Calculated properties

1. LiTl2SbO6 (space group R3, no. 146): DFT-r2SCAN magnitude of C_Q(Sb) 13.2 MHz, Sb NQR frequency ν_NQR (highest line) 3.97 MHz
2. AuAlS2 (space group Ibam, no. 72): DFT-r2SCAN r2SCAN gap without SOC 1.67 eV